Simulation summary

* Cl_N substitution in the TiN(001)/amorphous HfO2/TiN(001) sandwich, at interface 1, in the electrode monolayer next to the oxide, with 5 Ti–defect bonds, 8.6×10¹³ cm⁻²: r2SCAN (remark: one site in one model) shortest bond length of the Cl atom, to Ti 2.410 Å, Q_Bader(Cl) -0.82 e